Calculated properties

compound  symmetry  method  result
Br10Ca5F10GaRb9  I4  hybrid DFT (HSE06)  theoretical E_gap with SO coupling 4.92 eV
Al2TaTi  I4/mmm  DFT (r2SCAN)  K0 145 GPa
Re3WZr2  R-3m  DFT (r2SCAN)  G-modulus 64 GPa; Young modulus 177 GPa
Cu2GeNd3O28S3TaTe4  P1  r²SCAN+U  atomic volume 13.7 A^3/atom